First-principles data

compound, case, functional, d_min(Ni-Ru) [angstrom], net atomic charge of the Ni solute from Bader analysis [e], extra boundary-normal displacement of the grains compared with the clean boundary (positive = expansion) [angstrom]
Ni at the symmetric (10-12)[1-210] tilt GB in Ru (hcp), "substituting for Ru, 2.92 solute atoms per nm²", DFT-r2SCAN, 2.49, -0.02, -0.10